First-principles data

Crystal	Space group	System	Method	Shortest distance from Mo to the nearest Mo [Å]	Shortest distance from Mo to the nearest Zr [Å]	Shortest distance from Mo to the nearest N [Å]	Shortest distance from Zr to the nearest Zr [Å]	Shortest distance from Zr to the nearest N [Å]	Shortest distance from N to the nearest N [Å]
zirconium mononitride (ZrN)	Fm-3m, no. 225	randomly distributed substitutional Mo on Zr sites, Zr-site fraction 6%, overall site fraction 2.9/100	PBEsol	3.31	3.02	2.21	3.11	2.20	3.06